Calculated properties

compound, symmetry, functional, result, observed
SnSe, P63mc, DFT (r2SCAN), volumetric mass density 5.33 g/cm^3; energy relative to the most stable decomposition products 64 meV atom⁻¹; E_coh 3.29 eV atom⁻¹; D(E_F) 0.05 per eV per atom, "SnSe (Pnma): cohesive energy = 619 kJ/mol (heats of formation); SnSe (orthorhombic distorted rock salt, Pnma): density = 6.18 g/cm³ (300 K)"
Ni2 Sb1 Sc2, P4/mbm, DFT (r2SCAN), computed band gap 0.00 eV, -